Compound  Symmetry  System  Method  Remark  Result
orthorhombic BN (boron nitride)  Fmm2, No. 42  ultrathin sheet, 1 layer  MACE-MPA-0 (machine-learned potential)  doubtful: it includes the strain energy of another functional's geometry  enthalpy of formation -1.28 eV/atom
trigonal titanium molybdenum nitride TiMo7N8  P3m1, No. 156  neutral H interstitial defect, 32-atom cell  r2SCAN  -  electronic density of states near the Fermi level (within about 0.4 eV) 0.404 states/eV per atom